DFT results

When RbMnP in No. 129 (temperature: 600 K) is calculated with r2SCAN+rVV10, the frequency at which the normalised accumulated lattice thermal conductivity reaches 50% is 48 1/cm and the frequency at which the normalised accumulated lattice thermal conductivity reaches 90% is 122 1/cm.
When ordered Sn₀.₂₅Ge₀.₂₅Si₀.₅ in No. 122 (temperature: 600 K) is calculated with r²SCAN, the frequency at which the normalised accumulated lattice thermal conductivity reaches 50% is 56 1/cm and the frequency at which the normalised accumulated lattice thermal conductivity reaches 90% is 113 1/cm.
When Sr₆ScCr(BO₃)₆ in No. 148 (temperature: 600 K) is calculated with r2SCAN+U, the frequency at which the normalised accumulated lattice thermal conductivity reaches 50% is 59 1/cm and the frequency at which the normalised accumulated lattice thermal conductivity reaches 90% is 196 1/cm.
When Pd₃P₂Se₆S₂ in No. 164 (temperature: 300 K) is calculated with r2SCAN+rVV10, the frequency at which the normalised accumulated lattice thermal conductivity reaches 50% is 25 1/cm and the frequency at which the normalised accumulated lattice thermal conductivity reaches 90% is 84 1/cm.
When FeRuO₄ in No. 14 (temperature: 300 K) is calculated with r2SCAN+U, the frequency at which the normalised accumulated lattice thermal conductivity reaches 50% is 86 1/cm and the frequency at which the normalised accumulated lattice thermal conductivity reaches 90% is 205 1/cm.
When Ca₃SnH₂ in No. 63 (temperature: 300 K) is calculated with r²SCAN, the frequency at which the normalised accumulated lattice thermal conductivity reaches 50% is 48 1/cm and the frequency at which the normalised accumulated lattice thermal conductivity reaches 90% is 179 1/cm.
We ran r2SCAN+rVV10 on SrCa₅Te₆ in No. 12 (temperature: 600 K) and found that its frequency at which the normalised accumulated lattice thermal conductivity reaches 50% is 44 1/cm and its frequency at which the normalised accumulated lattice thermal conductivity reaches 90% is 84 1/cm.
We ran r2SCAN+rVV10 on KPrS₂ in No. 166 (temperature: 300 K) and found that its frequency at which the normalised accumulated lattice thermal conductivity reaches 50% is 66 1/cm and its frequency at which the normalised accumulated lattice thermal conductivity reaches 90% is 123 1/cm.